First-principles data

When Al<sub>2</sub>S<sub>3</sub> [C2/m, monoclinic] is calculated with GW (G0W0@r²SCAN), the calculated band-gap energy is 2.99 eV. Experiment gives Al2S3 (P61) a band gap of 4.1 eV.
When ErV8B6 [Pm] (far pair) is calculated with DFT (PBEsol) (remark: doubtful), the defect pairing energy (negative when pairing is favourable) is -0.835 eV.